First-principles data

AlN in the flat-layer P6_3/mmc-type hexagonal structure (planarity imposed), 4.17% of cation sites occupied by B, -3% biaxial strain relative to the wurtzite phase's (0001) plane, one Al46B2N48 SQS cell; r2SCAN+rVV10; effective coordination number of Al 3.2; mean bond length of Al 1.758 Å; effective coordination number of B 3.0; mean bond length of B 1.443 Å; effective coordination number of N 3.1; mean bond length of N 1.730 Å
Zn/Si co-substituted wurtzite AlN with cation-site fractions of 16.7% Zn and 16.7% Si, (0001)-oriented film at -3% biaxial strain, single Al32Zn8Si8N48 special quasirandom structure; r2SCAN+rVV10; effective coordination number of Al 3.9; mean bond length of Al 1.854 Å; effective coordination number of Zn 3.9; mean bond length of Zn 1.975 Å; effective coordination number of Si 3.9; mean bond length of Si 1.747 Å
zinc blende AlN doped with Hf on 18.8% of cation sites, charge-compensated by cation vacancies on 6.25% of cation sites, zero pressure, one Al36Hf9N48 SQS; r2SCAN+rVV10; effective coordination number of Al 4.0; mean bond length of Al 1.896 Å; effective coordination number of Hf 4.0; mean bond length of Hf 2.060 Å; effective coordination number of N 3.6; mean bond length of N 1.916 Å
layered hexagonal (held flat) Al0.75Sc0.25N with Ca on 12.5% of the cation sites and compensating vacancies on 4.17% of the N sites, stress-free, one quasi-random Al30Sc12Ca6N46 cell; r2SCAN+rVV10 (remark: an electronic state is unsure); effective coordination number of Al 4.3; mean bond length of Al 1.960 Å; effective coordination number of Ca 4.0; mean bond length of Ca 2.271 Å; effective coordination number of Sc 4.7; mean bond length of Sc 2.127 Å
vacancy-compensated Al-doped Pca2₁ HfO2, Al on 6.25% of cation sites and vacancies on 1.56% of O sites, epitaxially strained to the (001) plane of the polar phase at +2% biaxial strain, in its own lowest-energy orientation, single Hf30Al2O63 SQS; r2SCAN+rVV10; effective coordination number of Al 5.0; mean bond length of Al 1.909 Å; effective coordination number of Hf 6.4; mean bond length of Hf 2.127 Å; effective coordination number of O 3.2; mean bond length of O 2.111 Å
Al0.83Sc0.17N in the flat-layer P6_3/mmc-type hexagonal structure (planarity imposed), 2.08% of cation sites occupied by Gd, zero pressure, one Al39Sc8GdN48 SQS; r2SCAN+rVV10; effective coordination number of Al 4.6; mean bond length of Al 1.965 Å; effective coordination number of Gd 4.9; mean bond length of Gd 2.205 Å; effective coordination number of Sc 4.8; mean bond length of Sc 2.092 Å
anatase TiO2 with 1 Al for Ti and 1 P for Ti in 8 formula units, lowest arrangement found, stress-free, space group P1; r2SCAN+rVV10 (remark: not checked against measurements); effective coordination number of Al 5.6; largest displacement of Al from its ideal site 0.16 Å; mean bond length of P 1.547 Å; shortest bond of P 1.520 Å; effective coordination number of P 4; largest displacement of P from its ideal site 0.61 Å
La-substituted Al0.75Sc0.25N in the zinc blende structure, with a La cation site fraction of 2.08%, zero pressure, one Al35Sc12LaN48 SQS; r2SCAN+rVV10; effective coordination number of Al 4.0; mean bond length of Al 1.911 Å; effective coordination number of Sc 4.0; mean bond length of Sc 2.067 Å; effective coordination number of La 4.0; mean bond length of La 2.293 Å
layered hexagonal (held flat) Al0.67Sc0.33N with Hf on 12.5% of the cation sites and compensating vacancies on 4.17% of the cation sites, stress-free, one quasi-random Al24Sc16Hf6N48 cell; r2SCAN+rVV10; effective coordination number of Al 4.3; mean bond length of Al 1.973 Å; effective coordination number of Sc 4.7; mean bond length of Sc 2.122 Å; effective coordination number of Hf 4.8; mean bond length of Hf 2.093 Å
AlN:B,Y (16.7 and 16.7 cat%, respectively), layered hexagonal structure with the layers fixed flat, zero pressure, one Al32B8Y8N48 SQS; r2SCAN+rVV10; effective coordination number of Al 3.9; mean bond length of Al 1.923 Å; effective coordination number of B 2.4; mean bond length of B 1.429 Å; effective coordination number of Y 4.5; mean bond length of Y 2.243 Å
layered hexagonal (held flat) Al0.75Sc0.25N with Y on 16.7% of the cation sites, clamped to the wurtzite phase's (0001) plane at +3% biaxial strain, one quasi-random Al28Sc12Y8N48 cell; r2SCAN+rVV10; effective coordination number of Al 3.9; mean bond length of Al 1.947 Å; effective coordination number of Y 4.7; mean bond length of Y 2.224 Å; effective coordination number of Sc 4.6; mean bond length of Sc 2.109 Å
wurtzite-type Al0.67Sc0.33N with lanthanum substituted on 8.33% of the cation sites, (0001)-oriented film at +3% biaxial strain, single Al28Sc16La4N48 special quasirandom structure; r2SCAN+rVV10; effective coordination number of Al 4.0; mean bond length of Al 1.940 Å; effective coordination number of Sc 4.2; mean bond length of Sc 2.123 Å; effective coordination number of La 4.3; mean bond length of La 2.373 Å
zinc-blende-type AlN alloyed with Zn and Ta at cation fractions of 33.3% and 16.7%, respectively, zero pressure, one Al24Zn16Ta8N48 SQS; r2SCAN+rVV10; effective coordination number of Al 3.9; mean bond length of Al 1.891 Å; effective coordination number of Ta 3.9; mean bond length of Ta 1.939 Å; effective coordination number of Zn 3.7; mean bond length of Zn 2.022 Å
Al0.67Sc0.33N in the flat-layer P6_3/mmc-type hexagonal structure (planarity imposed), 16.7% of cation sites occupied by B, +3% biaxial strain relative to the wurtzite phase's (0001) plane, one Al24Sc16B8N48 SQS cell; r2SCAN+rVV10; effective coordination number of Al 3.8; mean bond length of Al 1.915 Å; effective coordination number of Sc 4.5; mean bond length of Sc 2.112 Å; effective coordination number of B 2.4; mean bond length of B 1.419 Å
rock salt Al0.67Sc0.33N whose anion sites are 6.25% O and whose cation sites are 2.08% vacant, the vacancies compensating the O, zero pressure, one Al31Sc16N45O3 SQS; r2SCAN+rVV10; effective coordination number of Al 5.8; mean bond length of Al 2.058 Å; effective coordination number of Sc 5.9; mean bond length of Sc 2.159 Å; effective coordination number of N 5.7; mean bond length of N 2.089 Å
layered hexagonal (held flat) AlN with Zn on 8.33% of the cation sites and V on 4.17% of the cation sites, stress-free, one quasi-random Al42Zn4V2N48 cell; r2SCAN+rVV10; effective coordination number of Al 4.6; mean bond length of Al 1.942 Å; effective coordination number of Zn 4.7; mean bond length of Zn 2.066 Å; effective coordination number of V 4.1; mean bond length of V 1.869 Å
ZrO2:Al,Ce (P21/c monoclinic), Al on 6.25% and Ce on 3.12% of cation sites, compensating vacancies on 1.56% of O sites, zero pressure, one Zr29Al2CeO63 SQS; r2SCAN+rVV10; effective coordination number of Al 5.3; mean bond length of Al 1.934 Å; effective coordination number of Zr 6.6; mean bond length of Zr 2.137 Å; effective coordination number of Ce 6.6; mean bond length of Ce 2.254 Å
AlN in the flat-layer P6_3/mmc-type hexagonal structure (planarity imposed), 25% of cation sites occupied by Y, zero pressure, one Al36Y12N48 SQS; r2SCAN+rVV10; effective coordination number of Al 4.1; mean bond length of Al 1.962 Å; effective coordination number of Y 4.7; mean bond length of Y 2.235 Å; effective coordination number of N 3.9; mean bond length of N 2.000 Å
zinc-blende-type Al0.67Sc0.33N alloyed with Zn and Ti at cation fractions of 4.17% and 4.17%, respectively, zero pressure, one Al28Sc16Ti2Zn2N48 SQS; r2SCAN+rVV10; effective coordination number of Al 4.0; mean bond length of Al 1.911 Å; effective coordination number of Sc 4.0; mean bond length of Sc 2.072 Å; effective coordination number of Zn 4.0; mean bond length of Zn 2.041 Å
NaCl-type Al0.75Sc0.25N with Ga substituting 25% of the cations, zero pressure, one Al24Sc12Ga12N48 SQS; r2SCAN+rVV10; effective coordination number of Al 5.9; mean bond length of Al 2.065 Å; effective coordination number of Sc 5.9; mean bond length of Sc 2.167 Å; effective coordination number of Ga 5.9; mean bond length of Ga 2.106 Å
AlN:Mg,Mo (12.5 and 4.17 cat%, respectively), layered hexagonal structure with the layers fixed flat, zero pressure, one Al40Mg6Mo2N48 SQS; r2SCAN+rVV10; effective coordination number of Al 4.5; mean bond length of Al 1.945 Å; effective coordination number of Mg 4.8; mean bond length of Mg 2.072 Å; effective coordination number of Mo 4.4; mean bond length of Mo 1.922 Å
Sc-substituted AlN in the zinc blende structure, with a Sc cation site fraction of 12.5%, zero pressure, one Al42Sc6N48 SQS; r2SCAN+rVV10; effective coordination number of Al 4.0; mean bond length of Al 1.899 Å; effective coordination number of Sc 4.0; mean bond length of Sc 2.056 Å; effective coordination number of N 3.9; mean bond length of N 1.911 Å
Al,Y-codoped t-HfO2 (P42/nmc) with 6.25% Al and 6.25% Y on the cation sublattice and 3.12% of O sites vacant for charge compensation, zero pressure, one Hf28Al2Y2O62 SQS; r2SCAN+rVV10 (remark: the tetragonal cell is distorted, and is tetragonal only on average); effective coordination number of Al 4.3; mean bond length of Al 1.829 Å; effective coordination number of Hf 6.6; mean bond length of Hf 2.129 Å; effective coordination number of Y 6.8; mean bond length of Y 2.312 Å
AlN in the flat-layer P6_3/mmc-type hexagonal structure (planarity imposed), 8.33% of cation sites occupied by La, -2% biaxial strain relative to the wurtzite phase's (0001) plane, one Al44La4N48 SQS cell; r2SCAN+rVV10; effective coordination number of Al 3.4; mean bond length of Al 1.817 Å; effective coordination number of La 3.2; mean bond length of La 2.239 Å; effective coordination number of N 3.2; mean bond length of N 1.817 Å
vacancy-compensated Al-doped Pca2₁ Hf0.5Zr0.5O2, Al on 6.25% of cation sites and vacancies on 1.56% of O sites, (001)-oriented film at -3% biaxial strain, single Hf15Zr15Al2O63 special quasirandom structure; r2SCAN+rVV10; effective coordination number of Al 5.3; mean bond length of Al 1.908 Å; effective coordination number of Hf 6.7; mean bond length of Hf 2.108 Å; effective coordination number of Zr 6.6; mean bond length of Zr 2.115 Å
wurtzite-type Al0.75Sc0.25N with gadolinium substituted on 8.33% of the cation sites, zero pressure, one Al32Sc12Gd4N48 SQS; r2SCAN+rVV10; effective coordination number of Al 4.0; mean bond length of Al 1.910 Å; effective coordination number of Gd 4.1; mean bond length of Gd 2.232 Å; effective coordination number of Sc 4.0; mean bond length of Sc 2.086 Å
wurtzite-type AlN with lutetium substituted on 33.3% of the cation sites, (0001)-oriented film at +2% biaxial strain, single Al32Lu16N48 special quasirandom structure; r2SCAN+rVV10; effective coordination number of Al 3.9; mean bond length of Al 1.931 Å; effective coordination number of Lu 4.1; mean bond length of Lu 2.187 Å; effective coordination number of N 3.6; mean bond length of N 1.979 Å
layered hexagonal (held flat) AlN with Mg on 25% of the cation sites and Ta on 12.5% of the cation sites, clamped to the wurtzite phase's (0001) plane at -1% biaxial strain, one quasi-random Al30Mg12Ta6N48 cell; r2SCAN+rVV10; effective coordination number of Al 3.6; mean bond length of Al 1.831 Å; effective coordination number of Ta 4.0; mean bond length of Ta 1.938 Å; effective coordination number of Mg 3.7; mean bond length of Mg 1.955 Å
Al,Ti-codoped t-Hf0.5Zr0.5O2 (P42/nmc) with 12.5% Al and 6.25% Ti on the cation sublattice and 3.12% of O sites vacant for charge compensation, zero pressure, one Hf13Zr13Al4Ti2O62 SQS; r2SCAN+rVV10; effective coordination number of Al 4.4; mean bond length of Al 1.825 Å; effective coordination number of Hf 6.6; mean bond length of Hf 2.132 Å; effective coordination number of Zr 6.2; mean bond length of Zr 2.125 Å
Lu-substituted Al0.67Sc0.33N in the zinc blende structure, with a Lu cation site fraction of 16.7%, zero pressure, one Al24Sc16Lu8N48 SQS; r2SCAN+rVV10; effective coordination number of Al 4.0; mean bond length of Al 1.926 Å; effective coordination number of Sc 4.0; mean bond length of Sc 2.084 Å; effective coordination number of Lu 4.0; mean bond length of Lu 2.160 Å
Lu-substituted Al0.67Sc0.33N in the zinc blende structure, with a Lu cation site fraction of 12.5%, zero pressure, one Al26Sc16Lu6N48 SQS; r2SCAN+rVV10; effective coordination number of Al 4.0; mean bond length of Al 1.921 Å; effective coordination number of Sc 4.0; mean bond length of Sc 2.083 Å; effective coordination number of Lu 4.0; mean bond length of Lu 2.157 Å
wurtzite-type AlN containing Ge at 18.8% of cation sites and charge-balancing cation vacancies at 6.25% of cation sites, zero pressure, one Al36Ge9N48 SQS; r2SCAN+rVV10; effective coordination number of Al 3.9; mean bond length of Al 1.885 Å; effective coordination number of Ge 3.9; mean bond length of Ge 1.856 Å; effective coordination number of N 3.7; mean bond length of N 1.880 Å